| compound | space group | case | functional | remark | out-of-plane strain ε⊥ for the (11-20) orientation [%] |
|---|---|---|---|---|---|
| Mn2NiS2Se | P3m1 | +2% biaxial strain parallel to (11-20) | GGA-PBEsol | - | -1.996 |
| AgYO2 | P63/mmc | -0.5% biaxial strain parallel to (11-20) | GGA-PBEsol | - | 0.419 |
| wurtzite InP | P63mc | -3% biaxial strain in the (11-20) plane | GGA-PBEsol | - | 2.650 |
| Cd5HgS3Te3 | P3m1 | +2% biaxial strain parallel to (11-20) | r²SCAN | - | -2.055 |
| B2CS | R3m | -2.4% biaxial strain parallel to (11-20) | GGA-PBEsol | - | 0.745 |
| SiSn | P3m1 | -2% biaxial strain in the (11-20) plane | GGA-PBEsol | - | 1.814 |
| ZrMo3C2N2 | P-3m1 | +2% biaxial strain parallel to (11-20) | r²SCAN | - | -1.463 |
| Ti4HgPbC2 | P-6m2 | +0.5% biaxial strain parallel to (11-20) | GGA-PBEsol | - | -0.253 |
| CdMgSSe | P3m1 | +0.5% biaxial strain parallel to (11-20) | GGA-PBE | - | -0.505 |
| Zn2AsBr | P3m1 | -1.5% biaxial strain in the (11-20) plane | LDA | - | 1.395 |
| wurtzite HgTe | P63mc | +0.75% biaxial strain in the (11-20) plane | LDA | - | -0.803 |
| NaO | P-62m | -2.4% biaxial strain parallel to (11-20) | GGA-PBE | - | 1.343 |
| Zr2NbN3 | P-3m1 | +3.6% biaxial strain in the (11-20) plane | GGA-PBE | - | -2.457 |
| CuP2SbSe6 | P-31c | -0.8% biaxial strain parallel to (11-20) | PBE+D3(BJ) | - | 0.562 |
| Ga5As3Sb2 | R3m | +3.6% biaxial strain parallel to (11-20) | GGA-PBEsol | - | -1.969 |
| InGaAl2N4 | P3m1 | +2% biaxial strain parallel to (11-20) | GGA-PBEsol | - | -1.262 |
| Tl8C4Te2SeS | R3m | -2% biaxial strain parallel to (11-20) | GGA-PBEsol | - | 1.673 |
| 4H-BaMnO3 | P63/mmc | +3% biaxial strain in the (11-20) plane | GGA-PBEsol | not the ground state | -1.721 |
| Ba2TiVS6 | P-3m1 | -1.5% biaxial strain parallel to (11-20) | LDA | - | 1.160 |
| ilmenite-type MnNiO3 | - | -2.4% biaxial strain parallel to (11-20) | GGA-PBEsol | - | 2.000 |
| NaNbS2 | P63/mmc | -3% biaxial strain in the (11-20) plane | GGA-PBEsol | - | 1.933 |
| CoNiO2 | R-3m | +1.2% biaxial strain parallel to (11-20) | GGA-PBE | - | -1.411 |
| PdCoOS | R3m | +1% biaxial strain parallel to (11-20) | GGA-PBEsol | - | -1.049 |
| InBSb2 | P3m1 | -1.6% biaxial strain parallel to (11-20) | GGA-PBEsol | - | 2.047 |